Calculated properties

| Formula | Space group | System | Method | Result |
|---|---|---|---|---|
| Sr₂CdS₂F₂ | P4₂/nmc | - | r²SCAN | modulus of elasticity in shear 32 GPa; Young's modulus E 81 GPa |
| Zn₂InCl₅ | Fd3̄m | - | r2SCAN+rVV10 | mean atomic volume 27.1 Å³/atom |
| LiTaAl2 | P4/mmm | - | PBEsol | modulus of elasticity in shear 63 GPa; Young's modulus E 153 GPa |
| Ag23PbHgO4(PO4)7 | P1 | - | r2SCANh | mean atomic volume 13.9 Å³/atom |
| CsNi₁₂CuZn₉As₂ | P4/mmm | - | r²SCAN | crystallographic density Dx 8.00 g/cc; atomisation energy per atom 3.43 eV/atom; DOS at the Fermi level 0.404 per eV per atom |
| Ti₄Co₇Ge | P3̄m1 | - | r²SCAN | mean atomic volume 12.7 Å³/atom |
| YAgScGaO5 | P31m | - | r²SCAN | net magnetization 0.00 μB/atom |
| (2 1 1)-oriented AgAl₂ surface | Fm3̄m | - | r²SCAN | work function φ 4.07 eV |
| CaNd2Os3Si9 | Fmm2 | (313) surface | r²SCAN | γ_surf 1.50 J/m2 |
| ternary skutterudite Rh₂Ge₃Se₃ | R3̄ | - | r²SCAN | computed energy band gap 0.65 eV |
| TlCaPb₂SnV₃O₁₂ | P1̄ | - | HSE06 | mean atomic volume 17.1 Å³/atom |
| Co₈(TeO₄)(SO₄)₇ | Pm | - | r2SCAN+U | crystallographic density Dx 4.03 g/cc |